DFT results

Q: What does r²SCAN+rVV10 give for Bi5MgLa3 in P6_3/mcm?
A: The shear modulus G is 17 GPa and the elastic modulus is 46 GPa.

Q: What does r2SCAN give for Ti2NbB4 in Imm2?
A: The shear modulus G is 224 GPa and the elastic modulus is 519 GPa.